DFT results

- Si at the Σ3 (111)[1-10] symmetric tilt grain boundary in bcc Mo, substituting for Mo, 1.45 solute atoms per nm²: r²SCAN minimum Si-Mo distance 2.43 Å, Si solute Bader net charge -0.66 e, grain boundary expansion relative to the clean boundary, measured along the boundary normal -0.08 Å